DFT-r2SCAN gives Sc6Mn2Sn (space group No. 71) an elastic constant (C44) of 28.1 GPa, an elastic constant (C55) of 46.2 GPa and an elastic constant (C66) of 41.6 GPa.

DFT-r2SCAN gives Nd2W2O7(TeO3)2 (space group No. 2) an electrons per atom (filled shells, Te 5p) of 1.9, a band centre from the valence band top (filled shells, Te 5p) of -3.93 eV, an electrons per atom (filled shells, O 2p) of 4.9 and a band centre from the valence band top (filled shells, O 2p) of -2.43 eV.

r2SCAN shifted to the HSE06 gap gives K2Be2Si3O9 (space group No. 14) a refractive index at 589 nm (along b) of 1.55, a refractive index at 589 nm (at 6° from c) of 1.55 and a refractive index at 589 nm (nearly perpendicular to the bc plane) of 1.56.

DFT-r2SCAN predicts that SmAuIn (space group No. 189) has an interband ε2 (0.5 eV) of 11, an interband ε2 (0.75 eV) of 23, an interband ε2 (1 eV) of 34, an interband ε2 (1.25 eV) of 40, an interband ε2 (1.5 eV) of 33 and an interband ε2 (2 eV) of 22.

r2SCAN+rVV10 gives C12H8Cl2FeO4S8 (space group P-1) an elastic constant (C24) of -9.0 GPa, an elastic constant (C25) of 4.8 GPa, an elastic constant (C26) of -5.9 GPa, an elastic constant (C34) of -3.4 GPa, an elastic constant (C35) of 2.6 GPa and an elastic constant (C36) of -4.6 GPa.

r2SCAN+rVV10 predicts that C12H14CaN8 (space group No. 14) has a mean Bader charge (Ca) of 1.63 e, a mean Bader charge (C) of 0.59 e, a mean Bader charge (N) of -1.34 e and a mean Bader charge (H) of 0.15 e.

DFT-r2SCAN predicts that Mg2Ga4Ge (space group No. 139) has a shear modulus of 20.0 GPa, a Young's modulus of 54.2 GPa, a Poisson ratio of 0.35, a density of 5.04 g/cm³, a hydrostatic bulk modulus of 61.6 GPa and a universal anisotropy index of 11.

DFT-r2SCAN gives BaLa2BeS5 (space group No. 14) a band centre from the valence band top (filled shells, S 3p) of -1.98 eV.

r2SCAN shifted to the HSE06 gap predicts that CsTl (space group Fddd) has a calculated onset above band gap of 0.12 eV, an onset of direct absorption at 10 per μm of 0.85 eV, a direct absorption at 589 nm of 53 per μm and an efficiency of an ideal solar cell 0.5 μm thick by direct absorption of 15.1 %.

r2SCAN shifted to the HSE06 gap predicts that Li4BiGaO6 (space group No. 5) has a refractive index at 589 nm (nearly perpendicular to the ab plane) of 1.94, a refractive index at 589 nm (along b) of 2.01 and a refractive index at 589 nm (at 6° from a) of 2.01.

DFT-r2SCAN predicts that Ta3V4Sn (space group No. 123) has an energy of formation of -0.08 eV per atom.

r2SCAN+rVV10 predicts that Na2CeSc2Se6 (space group No. 12) has an electrons per atom (filled shells, Ce 5d) of 2.2, an electrons per atom (filled shells, Ce 4f) of 1.0, a band centre from the valence band top (filled shells, Ce 4f) of -0.66 eV, an electrons per atom (filled shells, Sc 3d) of 1.6, an electrons per atom (filled shells, Se 4p) of 4.7 and a band centre from the valence band top (filled shells, Se 4p) of -1.63 eV.

r2SCAN+U gives ZnTi2(PO4)3 (space group No. 167) a magnetisation of 0.053 T.

r2SCAN+rVV10 gives Pb5SnS6 (space group No. 12) an electrons per atom (filled shells, Pb 6s) of 1.9, a band centre from the valence band top (filled shells, Pb 6s) of -7.73 eV, an electrons per atom (filled shells, Pb 6p) of 1.5, an electrons per atom (filled shells, Sn 5s) of 1.9, a band centre from the valence band top (filled shells, Sn 5s) of -5.77 eV and an electrons per atom (filled shells, Sn 5p) of 1.6.

DFT-r2SCAN gives SrLaAg3 (space group No. 63) a magnetisation of 0.037 T and a spin polarisation at Fermi level of 15 %.

DFT-HSE06 predicts that ZnFeF5 (space group No. 14) has a sizes of the largest moments within atomic spheres (Fe) of 4.08 μB and a sizes of the largest moments within atomic spheres (F) of 0.10 μB.

r2SCAN+rVV10 predicts that K2HgNpCl6 (space group No. 146) has a calculated least direct gap of 1.70 eV and a calculated band gap with spin-orbit coupling of 1.54 eV.

r2SCAN+rVV10 predicts that LaGaP (space group C2/m) has a nearest neighbours (Ga–P) of 2.36 Å and a nearest neighbours (La–P) of 2.95 Å.

DFT-r2SCAN gives La4IrSn2 (space group No. 12) an elastic constant (C44) of 30.2 GPa, an elastic constant (C55) of 21.9 GPa, an elastic constant (C66) of 22.3 GPa, an elastic constant (C15) of 2.2 GPa, an elastic constant (C25) of -5.4 GPa and an elastic constant (C35) of -1.6 GPa.

DFT-r2SCAN predicts that Hf2Zn3In (space group Fmmm) has an interband ε2 (3 eV) of 13 and an interband ε2 (5 eV) of 13.

DFT-r2SCAN gives SrZnSi (space group No. 194) a unscreened plasma energy of free electrons of 2.39 eV, a least unscreened plasma energy over polarisations of 1.55 eV, a lowest plasmon of 12.04 eV, a sunlight absorbed by an opaque piece of 58 %, a daylight through a 10 nm film of 30 % and a width of hyperbolic range of 0.00 eV.

DFT-r2SCAN gives WMnPt2 (space group No. 123) a plasma frequency of 4.34 eV, a rms Fermi velocity of 4.27 ×10⁵ m/s, a resistivity times mean free path of 13.2 ×10⁻¹⁶ Ω m², a lowest plasma frequency of 3.31 eV, a highest plasma frequency of 4.78 eV and a resistivity times mean free path along best axis of 11.8 ×10⁻¹⁶ Ω m².

r2SCAN+rVV10 gives Ta3NbS8 (space group No. 166) a mean Bader charge (Ta) of 1.98 e, a mean Bader charge (Nb) of 1.80 e and a mean Bader charge (S) of -0.97 e.

DFT-r2SCAN predicts that Nb2MoSn (space group P42/mmc) has a wavelength (dip in reflectance) of 600 nm and a reflectance (dip in reflectance) of 55 %.